DFT results

tetragonal Ti₈Pd₃Ag (space group No. 123) by DFT-r2SCAN -> volume 16.3 Å³/atom
orthorhombic Sc₆Ni₅Rh (space group No. 65) by DFT-r2SCAN -> colour CIELAB (L*) 65, colour CIELAB (a*) 9, colour CIELAB (b*) -2, colour CIELAB (C*) 9
orthorhombic Ag₂TeSe₃ (space group No. 71) by DFT-r2SCAN -> band centre from the Fermi level (filled shells, Se 4p) -3.19 eV
trigonal Mg₃Ni₉C₂P (space group No. 164) by DFT-r2SCAN -> colour CIELAB (L*) 77, colour CIELAB (a*) 2, colour CIELAB (b*) 13, colour CIELAB (C*) 13
monoclinic Na₂TlRuCl₈ (space group No. 10) by r²SCAN+rVV10 -> mean electron mass 43.00 m_e
CaNiAg (space group Imma) by DFT-r2SCAN -> width of hyperbolic range 0.00 eV, mean interband ε2 from 800 to 2500 nm 44
rhombohedral SrSnS₃ (space group No. 148) by r²SCAN+rVV10 -> distance to the next valence band 0.00 eV
monoclinic Co₃(AsO₄)₂ (space group No. 14) by r²SCAN+U -> net moment 0.00 μB/atom
triclinic C₂₄H₃₂Cl₁₂N₆O₂Pd₃ (space group No. 2) by r²SCAN+rVV10 -> nearest neighbours (H–O) 0.98 Å, nearest neighbours (N–H) 1.03 Å, nearest neighbours (H–C) 1.08 Å, nearest neighbours (C–C) 1.38 Å, nearest neighbours (H–Cl) 2.01 Å, nearest neighbours (Pd–Cl) 2.29 Å
monoclinic Rb₃K₂TlF₆ (space group No. 12) by DFT-r2SCAN -> electron mass (along b) 0.41 m_e, electron mass (along c) 2.3 m_e, electron mass (normal to the bc plane) 24 m_e
rhombohedral AcBeH₅ (space group No. 167) by DFT-r2SCAN -> nearest neighbours (Be–H) 1.44 Å, nearest neighbours (Ac–H) 2.52 Å
Ba2Cr2Ti4O13 (space group C2/m) by r²SCAN+U -> electrons per atom (filled shells, O 2p) 5.0, band centre from the valence band top (filled shells, O 2p) -3.09 eV